Calculations on Bi3SbS2Te2Se2 (Cm) with optB88-vdW (remark: doubtful: it includes the strain energy of another functional's geometry) yield an excess enthalpy over a mechanical mixture of Cm Bi₃SbS₂Te₄ and Cm Bi₃SbS₂Se₄ of -11.61 meV per atom.